| Formula | Symmetry | Functional | Atomic volume [Å^3/atom] |
|---|---|---|---|
| Cu2O6SeSi | #71 | r²SCAN+rVV10 | 10.7 |